Simulation summary

Crystal, Symmetry, System, Method, Remark, Volume per atom [Å^3/atom]
Au2GeSe3, Cm, -, DFT-r2SCAN, -, 25.7
Zr2TiSe3Te3, P3m1, at 4.5 GPa, rev-vdW-DF2, -, 23.7
MgZn2O3, P-3m1, -0.8% biaxial strain in the (0001) plane, DFT-HSE06, -, 9.5
Mg2ZrAu, I4/mmm, -, EAM (force field), doubtful: it relaxed to a cell whose proportions differ from the given one's by over 8%, 20.5
Hf2Cu2SnSiAs2, P-4m2, -, DFT-r2SCAN, -, 17.0
Cu6Pb, R-3m, -, DFT-PBEsol, -, 13.6
Cu2InGaS4, I-42m, at 1.5 gigapascals, PET-OMAD-S (machine-learned potential), -, 19.1
SnPbGe3Si, Cm, Cm order with 71% unlike pairs, DFT-r2SCAN, -, 27.0